## ordered SrIn<sub>2.5</sub>Ga<sub>1.5</sub> (space group P-4m2, no. 115)
r2SCAN results
wavelength (dip in reflectance): 560 nm
reflectance (dip in reflectance): 59 %

## Hf2TiInN (space group P4/mmm)
r2SCAN results
wavelength (dip in reflectance): 610 nm
reflectance (dip in reflectance): 44 %